Calculated properties

* GaAl2P3 in C222, Ge substituting for Al (site 1 of 3), 1 in 8: PBE (remark: doubtful: it includes the strain energy of another functional's geometry) substitutional energy 1.95 eV
* Sn₂Si₃Ge₅ in #119, B incorporated on the Si sublattice (B_Si) (site 2 of 2), 1 in 9: MACE-MPA-0 (machine-learned potential) substitutional energy 1.03 eV